At the DFT (PBE) level, Sc2AlCu (space group P4/mmm) shows a crystal density of 4.026 g/cm3, an average nearest-neighbour interatomic distance of 2.891 angstrom, an average nearest-neighbor distance around Cu (CN = 8) of 2.891 angstrom and an average nearest-neighbor distance around Al (CN = 8) of 2.891 angstrom. According to PBE+D3(BJ), an O substitutional on N (O_N) in Ba3NaN (space group P63/mmc) (1 in every 6 substituted) (remark: doubtful: it includes the strain energy of another functional's geometry) has a substitution energy of -3.29 eV.